DFT results

Compound  Space group  Case  Functional  Remark  Result
layer of NH3 adsorbed on the silicon-terminated (021) face of ZrSi2 (indexed with c < a < b)  -  0.92 nm² cell  harmonic free energies on rev-vdW-DF2  not checked against measurements; rough, and ignores reactions  equilibrium surface coverage at 200 °C under 10 Pa of NH3 0.0 per nm²; equilibrium surface coverage at 300 °C under 10 Pa of NH3 0.0 per nm²; equilibrium surface coverage at 400 °C under 10 Pa of NH3 0.0 per nm²
chlorine-containing Σ = 7 (321)[-111] symmetrical tilt boundary in face-centred cubic Ir  -  1.21 solute atoms per nm²  GGA-PBEsol  the same calculation in r2SCAN missed its lab check  segregation energy at the most favorable segregation site, referenced to the lowest-energy bulk Ir site (negative means segregation is favorable) -2.19 eV
3-layer stack of α-In2Se3 (fourfold side down) in AbBcA BaAcB AbBcA stacking  -  sites lettered from the bottom, anions in capitals  r²SCAN+rVV10  -  lattice constant (fixed at the monolayer value) 4.028 Å
A-type lanthanum(III) oxide  -  diffusion of La-site Sn via La vacancies, path: the lowest for long-range travel within one plane, charge -2  GGA-PBEsol  not checked against measurements  migration energy ΔE_m 1.50 eV
elemental silicon  Fd-3m  substitutional B on the Si site at a perfect screw dislocation, Burgers vector 1/2⟨110⟩, line along ⟨110⟩, core structure: glide set, reconstructed with a double period, one defect per 15.4 Å of line  dielectric-dependent r²SCAN hybrid on r²SCAN geometries  the same calculation in r2SCAN missed its lab check  E_b to the dislocation (q = -1, E_b > 0 attractive) 0.07 eV
F⁻-induced Si–Si bond scission in the silicon model cluster SiH2F–SiH3 in water  -  3 further explicit waters, etchant at 1 mol/L, associative path  ωB97M-V/C-PCM//B3LYP-D4  this method missed its lab check; rough, as its top isn't a saddle  Gibbs free energy barrier at 25 °C (largest rise from the reactants or any preceding minimum) 64.7 kJ mol⁻¹; log₁₀(k_TST/s⁻¹) per bond (25 °C, [etchant] = 1 M) 1.5
gas-phase dissociation SnMe3I⁻ → SnMe3 + I⁻  -  -  ωB97M-V//ωB97X-D3(BJ)  not checked against measurements  energy change on dissociation at 0 K 0.60 eV
a-SiC:H with 42 at.% H (modeled as Si40C44H60)  -  one Xe atom  rev-vdW-DF2 on r²SCAN+rVV10 geometries  not checked against measurements; the glass is a bond-switching model; in some cells the top is approximate, as no saddle converged  activation energy for permeation, from the gas phase to the top of the easiest path through the glass (median of 5 cells) 3.58 eV; median E_a for diffusion (highest transition state on the easiest route through the glass vs. the most stable site, n = 5 cells) 3.07 eV
CH3CH(CH3)NH2(ads) → CH3CH(CH3)NH(ads) + H(ads) on NiSi(111) with mixed Ni/Si termination  -  -  optB88-vdW//rev-vdW-DF2  not checked against measurements  Δ_rE for separately adsorbed species -0.41 eV
Nd-substituted wurtzite GaN (16.7% cation-site substitution)  -  stress-free, one quasi-random Ga40Nd8N48 cell  LDA  not checked against measurements  longitudinal sound velocity v_33^D 6.79 km s⁻¹
free pair of neutral nickel and gallium atoms  -  lowest electronic state found, classical scattering by the repulsive part of the potential, by centre-of-mass energy  scalar-relativistic MP2  not checked against measurements; far from CCSD(T), as second order isn't enough  cross section for momentum transfer at an energy of 100 eV 3.53 Å²; cross section for momentum transfer at an energy of 300 eV 2.24 Å²
amorphous InGaZnO4 generated with a cooling rate of 270 K/ps  -  O atom (bonded to 2 Ga and 1 Zn at 1.85 to 1.94 Å), defect-free, quenched sample 6  HSE06 on r²SCAN geometries  such values missed their lab check; a learned potential made the glass  NQCC C_Q for ¹⁷O 5.19 MHz